Computed values

[r2SCAN] ZrRh5P (space group P4/mmm): permittivity at 633 nm (ε1) = 6.7, permittivity at 633 nm (ε2) = 20
[r2SCAN+rVV10] rhombohedral BiAs (bismuth arsenide) (space group R3m): permittivity at 633 nm (ε1) = 3.8, permittivity at 633 nm (ε2) = 52
[r2SCAN] hexagonal MgNi2Sn (space group P63/mmc): permittivity at 633 nm (ε1) = -3.2, permittivity at 633 nm (ε2) = 15
[r2SCAN] ZrNb2Ru3 (space group Cmmm): permittivity at 633 nm (ε1) = 12, permittivity at 633 nm (ε2) = 25